formula; symmetry; case; functional; remark; log10 of the defect diffusion coefficient along the c axis in cm²/s at 300 °C
orthorhombic Al2Ti; Cmmm, orthorhombic; V_Al–V_Ti complex, a < b setting; PBEsol + transition-state theory with r2SCAN vibrations; "the same calculation in r2SCAN missed its lab check on diffusion in compounds; a lower path may exist"; -16.7